* C10H10Cl4N2Zn [P21/c]: rVV10 calculated bandgap energy 2.11 eV
* C8H6CrO4 [P-1]: HSE06 hybrid DFT calculated bandgap energy 4.13 eV